| crystal | symmetry | case | functional | remark | result |
|---|---|---|---|---|---|
| tetragonal FeMnCaSi2(100) slab | I-4m2, #119 | 3.8 Å thick film | DFT-r2SCAN | doubtful | density of states within about 0.2 eV of the Fermi level 0.576 states/eV per atom; spin polarisation near the Fermi level -19.89 % |
| orthorhombic NbTa3Si3 | Cmcm, #63 | - | SevenNet-l3i5 (machine-learned potential) | - | volume 16.0 Å³ per atom |
| monoclinic silver antimony ditelluride(010) slab | C2/m, #12 | 4.3 Å thick film | GAM | - | surface energy 0.03 J/m² |
| rhombohedral Sn4Ti6Y | R-3m, #166 | - | DFT-PBEsol | - | volume 19.3 Å³ per atom |
| 211 MAX phase vanadium aluminium carbide | - | point defect Mn_V, 1 of 16 replaced | MACE-MPA-0 (machine-learned potential) | - | substitution energy 0.88 eV |
| AuNiSb | F-43m | (110) surface, 6.4 Å film | PBEsol+DMFT | - | largest lasting moment of a d shell in the paramagnet 0.118 μB; largest instantaneous moment of a d shell 0.968 μB; mass enhancement of the quasiparticles 1.312 |
| tetragonal Ga4Au3RhCa2 | P-4m2, #115 | - | DFT-r2SCAN | - | lattice constant a 4.184 Å; lattice constant c 11.07 Å |
| orthorhombic Ga3N2P(100) slab | Imm2, #44 | 5.1 Å thick film | BEEF-vdW | doubtful: it includes the strain energy of another functional's geometry | surface energy 1.11 J/m² |
| hexagonal CuNi3CaB | P6/mmm, #191 | point defect Co_Cu, 1 of 6 replaced | DFT-PBEsol | - | density of states within about 0.4 eV of the Fermi level 0.470 states/eV per atom; spin polarisation near the Fermi level -18.21 %; net spin moment of the cell 1.573 μB; largest spin moment on one atom 1.433 μB |
| tetragonal Pd2NpGe2(100) slab | I4/mmm, #139 | 4.1 Å thick film | DFT-r2SCAN | - | work function 4.36 eV |
| TaMo3Se7Te | P1 | P substituting for Se (site 1 of 7), 1 in 14 | HSE06+D3(BJ) | - | density of states within about 0.4 eV of the Fermi level 0.274 states/eV per atom |
| tetragonal ZnNiIrTa | I-4m2, #119 | - | DFT-r2SCAN | - | lattice constant a 3.902 Å; lattice constant c 7.285 Å |
| Ca2Au6Sb | - | (10-10) film, about 11 Å thick (on the ordered crystal's own axes) | HSE12s | - | density of states within about 0.2 eV of the Fermi level 0.290 states/eV per atom |
| Zr3SiN | Cmcm | - | HSEsol | - | calculated band gap 0.00 eV |
| TiCl3 | C2/c | neutral Cl vacancy (site 1 of 3), 32-atom cell | r2SCAN+D3(BJ)-ATM | - | net spin moment of the cell 9 μB; largest spin moment on one atom 1.186 μB |
| orthorhombic ruthenium diboride | Pmmn, #59 | - | MACE-MPA-0 (machine-learned potential) | - | formation energy -0.31 eV per atom |